Ca3CdCr8O16 in Pmm2
functional: r²SCAN+U
net magnetic moment μ: 0.0 μ_B/atom

CaNi2Bi2 in P4/nmm, #129
functional: r²SCAN
net magnetic moment μ: 0.0 μ_B/atom